First-principles data

Task: estimate the DFT (LDA) result for Al-doped polar orthorhombic (Pca2_1) ZrO2 with Al on 6.25% of cation sites, compensating vacancies on 1.56% and uncompensated vacancies on 1.56% of the O sites (stress-free, Zr30Al2O62 SQS supercell, one configuration) (remark: not checked against measurements).
Answer: a 5.182 angstrom, b lattice parameter 4.993 angstrom and cell length c 5.006 angstrom

Q: What does a collision-limit estimate on ωB97M-V//PBE0-D3(BJ) give for the gas-phase reaction TaCl2(OiPr)3 → TaCl2(OiPr)2 + OiPr (remark: not checked against measurements)?
A: The log10 of an upper bound on the high-pressure rate constant in s⁻¹ at 200 °C is -26.1, the log10 of an upper bound on the high-pressure rate constant in s⁻¹ at 300 °C is -17.9 and the log10 of an upper bound on the high-pressure rate constant in s⁻¹ at 400 °C is -12.1.

Q: What does DFT-HSE06 give for B on W's site in 2H-WSe2 (space group P63/mmc) (remark: not checked against measurements)?
A: The (0/1-) level relative to the valence band maximum is 0.56 eV, the (0/1-) level's depth below the conduction band minimum is 0.95 eV, the (1-/2-) level relative to the valence band maximum is 1.10 eV and the (1-/2-) level's depth below the conduction band minimum is 0.41 eV.

Task: estimate the harmonic transition-state theory on optB88-vdW//rev-vdW-DF2 result for the elementary step CHCHCO* + O* → CCHCO* + OH* on Rh(111) (remark: the same calculation in rev-vdW-DF2 missed its lab check on barriers).
Answer: log10 of the forward rate constant in site⁻¹ s⁻¹ at 200 °C and unit coverages -0.5, log10 of the forward rate constant in site⁻¹ s⁻¹ at 300 °C and unit coverages 1.9, log10 of the forward rate constant in site⁻¹ s⁻¹ at 400 °C and unit coverages 3.6 and log₁₀(k_−1/s⁻¹), reverse step, per site with θ = 1 for each reacting adsorbate, T = 300 °C 4.1